DFT results

## V3RhN (Pm-3m)
r2SCAN results
interband ε2 (3 eV): 20
interband ε2 (5 eV): 9.0

## Sr2Ag4AuGa3 intermetallic (No. 115)
r2SCAN results
interband ε2 (3 eV): 4.5
interband ε2 (5 eV): 4.6

## La6P2SeS3 (C2/m)
r²SCAN+rVV10 results
interband ε2 (0.5 eV): 16
interband ε2 (0.75 eV): 3.5
interband ε2 (1 eV): 1.5
interband ε2 (1.25 eV): 0.94
interband ε2 (1.5 eV): 0.72
interband ε2 (2 eV): 1.1

## BaIn intermetallic (No. 65)
r2SCAN results
interband ε2 (3 eV): 7.8
interband ε2 (5 eV): 4.6